Calculated properties

crystal	symmetry	system	method	remark	result
low-density non-crystalline InGaZnO₄ (mass density 5.53 g/cm³)	-	O atom (bonded to 1 In and 2 Ga; 3.76 Å from the defect) at interstitial H (charge -1; as a hydroxyl; nearest metals In at 2.6 Å, Ga at 2.6 Å, Ga at 3.1 Å, In at 3.3 Å and Ga at 3.4 Å)	LAK on r2SCAN geometries	such values missed their lab check; a learned potential made the glass; metals trap two of the electrons, and in HSE06 such forms are almost never as stable as charge +1; the sign means little, as η is near 1	C_Q(¹⁷O) -5.00 MHz
surface reaction HCOOH_ads → HCO_ads + OH_ads on Mo(110) with a Br precoverage of 5.3 × 10¹⁴ atoms/cm²	-	1.12 nm² cell	r2SCAN+rVV10//rev-vdW-DF2	not checked against measurements; the layer rearranges into a higher form than its reference, and a lower one may exist	energy of reaction with all species adsorbed separately -1.50 eV
the (-101) twin boundary in β-Ga2O3	-	-	PBEsol	not checked against measurements	γ_GB 1.040 J/m²
hexagonal LuRh₃B₂	P6/mmm	r2SCAN structure	r2SCAN+SOC	-	specific Sharvin conductance, (0001) plane 0.972 ×10¹⁵ S/m²; specific Sharvin conductance, (101̄0) plane 0.317 ×10¹⁵ S/m²; specific Sharvin conductance, (112̄0) plane 0.321 ×10¹⁵ S/m²; specific Sharvin conductance, (101̄1) plane 0.828 ×10¹⁵ S/m²
β-Ga₂O₃:W (C2/m, [W] = 6.3×10²⁰ cm⁻³, on 1.67% of Ga sites)	-	periodic array of neutral dopants, site beside 6 O, at the undoped r2SCAN lattice, site symmetry m, no spin-orbit coupling	r2SCAN	not checked against measurements; dopant states pin the Fermi level, so the carrier count is an estimate	mean energy of the minority-spin W d level in the conduction band (above the valence band edge) 5.71 eV; bottom of the minority-spin W d level in the conduction band (above the valence band edge) 5.36 eV; top of the minority-spin W d level in the conduction band (above the valence band edge) 6.07 eV; fractional occupation of the conduction-band W d level in the minority spin channel 0.0 %; share on W of the minority-spin W d level in the conduction band 52 %
α-cristobalite SiO₂(101) with 4.9 Q3 silanols per nm²	-	etch step (*NH)2(*O)SiF + HF(g) + HF(g) → (*NH)(*O)SiF2···*NH2 + HF(g) (HF adding across the Si-N back bond, with a second HF as the proton's relay; NH in place of two of the site's O neighbours), 1.63 nm² cell	r2SCAN+rVV10	the saddle covers only a later part of the step	change in zero-point energy from the adsorbed state to the transition state 0.07 eV; zero-point vibrational energy correction to the TS energy, with separated reactants as the zero of energy 0.17 eV
amorphous indium gallium zinc oxide with an atomic ratio of In:Ga:Zn = 2:2:1	-	In atom (bonded to 5 O; 3.69 Å from the defect) at interstitial H (charge +1; as a hydroxyl; nearest metals Ga at 2.4 Å, Ga at 2.4 Å, In at 2.9 Å, In at 3.1 Å and Ga at 3.1 Å)	r2SCAN	not checked against measurements; a learned potential made the glass; without the cell's charged background, about 0.2 eV higher per unit of positive charge; with the core hole its sign may differ	In 1s XPS binding energy shift (initial-state approximation) referenced to the mean of all In sites in the defect-free film 0.08 eV; In 1s binding energy shift without final-state effects, relative to the same atom in the absence of the defect 0.05 eV
RhSn2	Cmce	r2SCAN structure, axes b < c < a	LAK + Boltzmann transport with a constant relaxation time	the same calculation in r2SCAN missed its lab check on Hall coefficients for a constant mean free path; so anisotropic that a polycrystal's value can lie far from the mean	ordinary R_H (B ∥ a, B → 0, 295 K) -3.01 ×10⁻¹⁰ m³/C; ordinary low-field Hall coefficient R_H for B ∥ b at 295 K (negative for electrons) 6.52 ×10⁻¹⁰ m³/C; R_H (ordinary, B → 0, B ∥ c, T = 295 K, negative if electron-like) 3.32 ×10⁻¹⁰ m³/C; ordinary Hall coefficient R_0 in the weak-field limit at 295 K, averaged over directions (negative for electron-like carriers) 2.27 ×10⁻¹⁰ m³/C
C54 TiSi₂	Fddd	(010) top surface, current along [100], single crystal with fully diffuse surfaces, with a the shortest axis and c the longest	r2SCAN + a Boltzmann size-effect model	not checked against measurements; its bulk resistivity comes from a calculation that missed its lab check	square-wire resistivity at 295 K and 5 nm linewidth 29.0 μΩ-cm; square-wire resistivity at 295 K and 10 nm linewidth 19.9 μΩ-cm; square-wire resistivity at 295 K and 20 nm linewidth 15.0 μΩ-cm
SiGe (F-43m) at a substitutional Bi doping level of 8.7×10²⁰ cm⁻³ (Si-site dopant fraction x = 3.7%)	-	ordered alloy, periodic array of neutral dopants, at the undoped r2SCAN lattice	r2SCAN	the same calculation in HSE06 missed its lab check	change in the electron optical mass on including SOC (rigid bands of the undoped host filled with as many electrons) 0.0 %
cubic W	Im3̄m	freestanding 1.83 nm thick membrane with (111) surface orientation, made, 20 atomic layers	PBEsol on rescaled r2SCAN geometries	this method missed its lab check on elements' work functions	workfunction ϕ 4.25 eV
clean Rh(111) slab	-	etch step HBr(g) → Br (on 3 Rh) + H (on 3 Rh) (HBr breaking its H-Br bond), 0.99 nm² cell	RPBE//r2SCAN+rVV10	not checked against measurements; its electronic state is in doubt; r2SCAN+rVV10's magnetism here may be an artefact	ΔE_rxn (separated reactants → product) -1.47 eV
SiMe3Cl adsorbed on Si(111), with one CH3 on each top Si atom	-	coverage 0.87 per nm², intact	r2SCAN+rVV10	-	net charge of the adsorbed species by Bader partitioning 0.00 e; ΔE_vac on adsorption -0.27 eV
clean Si(001)-(2×1)	-	reaction AsH3(g) → AsH2* + H* (dissociative adsorption; AsH2 goes to the Si atom and H to the Sb atom) at the two atoms of one dimer (bare Si and bare Sb), 2.36 nm² cell	transition-state theory on RPBE//r2SCAN+rVV10	r2SCAN+rVV10 missed its lab check on barriers; a barrierless path may exist; a lower path may exist	log10 of the gas-surface reaction rate in s⁻¹ per free site at a reactant gas pressure of 1 Torr and 400 °C -2.7; log10 of the gas-surface reaction rate in s⁻¹ per free site at a reactant gas pressure of 1 Torr and 600 °C -1.3; log10 of the gas-surface reaction rate in s⁻¹ per free site at a reactant gas pressure of 1 Torr and 800 °C -0.4; log10 of the gas-surface reaction rate in s⁻¹ per free site at a reactant gas pressure of 1 Torr and 1000 °C 0.2
monoclinic ordered In₀.₁₂₅Al₀.₈₇₅N	Cm	B interstitial (Bᵢ), an ordered alloy	HSE06	a lower state may be missing; this method missed its lab check on levels	no-phonon line energy for hole trapping by the defect in charge state +2 2.29 eV; reorganisation energy λ for hole capture by a centre of charge +2 1.20 eV; mean phonon energy E_ph for capture of a hole by the +2 charge state 88 meV; lower bound on the Huang–Rhys factor S for hole capture in charge state +2 13.7; classical hole capture barrier from the configuration coordinate diagram (initial charge +2) 0.25 eV; luminescence peak if a centre of charge +2 captures a hole radiatively 1.09 eV
β-Si3N4	P63/m	Ge on N's site, charge +2, spin 1/2, on the N site with 3 Si at a mean 1.73 Å, about C1 symmetry, nucleus: Si with 3 N at 1.68 to 1.70 Å and 1 Ge at 2.35 Å, 2.35 Å from the atom with the most spin	r2SCAN on HSE06 geometries	this charge is never the stable one	spin-up minus spin-down electron count in the atom's Voronoi cell 0.141 electrons
dissociative (e,2e) reaction of gas-phase PO₂H leading to neutral P(O)H and the O⁺ ion	-	-	ωB97M-V//ωB97X-D3(BJ)	not checked against measurements	reaction threshold energy from thermochemistry at 0 K 19.51 eV
the reaction Ru(CH3C(CH2)CC(CH2)CH3)* → Ru* + CH3C(CH2)CC(CH2)CH3* on Ru(10-11)	-	-	rev-vdW-DF2	this method puts whole depositions too far uphill	energy of reaction with all species adsorbed separately -0.28 eV
freestanding (101)-oriented monoclinic HfO₂ (P21/c) thin film with a thickness of 5 cation layers	-	bare	r2SCAN+rVV10	not checked against measurements	surface formation energy (mean of both faces) 2.10 J/m²; total energy relative to the bulk m-phase (P21/c) 1068.9 meV per cation; absolute vacuum-level difference between the two surfaces 0.72 eV
AlI₄(ads) on Al₃Ti(110) with Al termination	-	-	optB88-vdW//rev-vdW-DF2	the same calculation in rev-vdW-DF2 missed its lab check; a pose with a barely broken bond is lower; some starts fell apart, so it may be short-lived	formation energy referenced to solid Al and gas-phase HI and H₂ -6.06 eV
ScCp2Cl* + Al(CH₃)₂* → ScCp2* + Al(CH₃)₂Cl* on the Al/Sc-terminated Al₃Sc(111) surface	-	-	rev-vdW-DF2	this method puts whole depositions too far uphill	energy of reaction with all species adsorbed separately 0.15 eV
Al(N(CH3)2)2F adsorbed on Al/Ir-terminated IrAl(110)	-	-	detailed balance with unit sticking on RPBE//rev-vdW-DF2	the same calculation in rev-vdW-DF2 missed its lab check on binding energies	log10 of the rate constant for desorption in s⁻¹ at 200 °C 5.6; log10 of the rate constant for desorption in s⁻¹ at 300 °C 8.1; log10 of the rate constant for desorption in s⁻¹ at 400 °C 9.7
C substituting for S in free-standing monolayer 1T-HfS₂	-	-	HSE06	one charge is never the lowest in HSE06 (negative U); such values missed their lab check	E(-/2-) - E_VBM 1.32 eV; E_CBM - E(-/2-) 0.86 eV; position of the -1/-2 defect transition level relative to E_vac -5.74 eV
formation of the SiF₃⁺/OH⁻ ion pair in electron collisions with free SiF₃(OH) molecules	-	-	PBE0-D3(BJ)//ωB97X-D3(BJ)	not checked against measurements	reaction threshold energy from thermochemistry at 0 K 13.36 eV